Simulation summary

With HSE06 on r²SCAN geometries, we obtain for an O atom (bonded to 1 In and 2 Ga; 2.97 Å from the defect) at interstitial H (charge +1; as a hydroxyl; nearest metals In at 2.6 Å, Zn at 2.7 Å, In at 2.8 Å, Ga at 3.0 Å and In at 3.1 Å) in amorphous InGaZnO₄ with a low mass density of 5.53 g cm⁻³ (remark: such values missed their lab check; a learned potential made the glass) a quadrupole coupling C_Q of ¹⁷O of 6.21 MHz.